InGaZnO4 in the R3m structure with 25% Ce occupancy of the Ga positions (dopant density 3.1×10²¹ cm⁻³), non-SOC calculation, crystal with distinct Ga and Zn layers, ordered array of charge-neutral dopants, undoped lattice constants from r2SCAN by LAK on r²SCAN geometries (remark: not checked against measurements; dopant states pin the Fermi level, so the carrier count is an estimate) => mean energy of the lowest minority-spin Ce f level in the conduction band (above the valence band edge) 4.29 eV, bottom of the lowest minority-spin Ce f level in the conduction band (above the valence band edge) 4.05 eV, top of the lowest minority-spin Ce f level in the conduction band (above the valence band edge) 4.42 eV, filling of the lowest minority-spin Ce f level in the conduction band 0.0 %, share on Ce of the lowest minority-spin Ce f level in the conduction band 62 %